CaBi3 (space group P-1) by r²SCAN+rVV10 → plasma frequency 3.38 eV, rms band velocity at the Fermi level 6.98 ×10⁵ m/s, ρλ 33.1 ×10⁻¹⁶ Ω m², ħω_p,min 1.99 eV, largest principal plasma frequency 4.04 eV, ρλ product along the best axis 25.1 ×10⁻¹⁶ Ω m²